First-principles data

GGA-PBE predicts that InB$_3$N$_4$ (space group P3m1, #156) has a ρ$_{calc}$ of 5.232 g/cm³, an average nearest-neighbor distance ⟨d$_{NN}$⟩ of 1.609 Å, an a-axis lattice constant of 2.780 Å, a lattice parameter c of 9.638 Å and a mean distance d$_{avg}$ of the 4 nearest atoms from the B site of 1.650 Å.